Computed values

compound, case, functional, remark, "layer-9-to-layer-2 segregation energy, negative values favour segregation [eV]", energy of the atom in the third layer between the dimer rows relative to the ninth layer [eV], "fourth-layer segregation energy between the dimer rows, referenced to the ninth layer, negative if favourable [eV]", "segregation energy to the 4th atomic layer from the 9th, under a dimer row (negative = energetically favored) [eV]", "segregation energy from layer 9 to layer 6, negative if favorable [eV]"
"clean Si(001)-2×1, with its top layer of P", "neutral Pb atom on Si's site, 2.36 nm² cell", r2SCAN+rVV10, this method missed its lab check, -0.73, -0.59, -0.43, 0.33, -0.02